Computed values

intermetallic Ca2AuSn (P4/mmm, #123)
functional: PET-OMAD-S (machine-learned potential)
mean atomic volume: 24.8 Å³ per atom

intermetallic NbPtAl2 (Cmmm, #65)
functional: PBEsol
mean atomic volume: 15.3 Å³ per atom

ordered ZnS0.5Se0.25Te0.25 (Cm, #8)
functional: LDA
mean atomic volume: 21.5 Å³ per atom

As2SSe2 (C2/m, #12)
functional: rVV10
mean atomic volume: 23.2 Å³ per atom

manganese tungsten boride (Mn3WB8) (Fmmm, #69)
functional: HISS
mean atomic volume: 8.8 Å³ per atom

cesium lanthanum sulfide (CsLaS2) (R-3m, #166)
functional: vdW-DF2
mean atomic volume: 34.8 Å³ per atom

ordered In0.5Al0.5Sb (R3m, #160), -0.75% biaxial strain parallel to (0001)
functional: PET-OMAD-S (machine-learned potential)
mean atomic volume: 31.4 Å³ per atom

ordered AlAs0.5P0.25Sb0.25 (I-4, #82)
functional: r²SCAN
mean atomic volume: 23.7 Å³ per atom